Task: estimate the r²SCAN+rVV10 result for Mg3Ag2Hg [P-3m1] (remark: 68% if the elements aren't told apart).
Answer: share of the equilibrium shape on its main form of face 38 %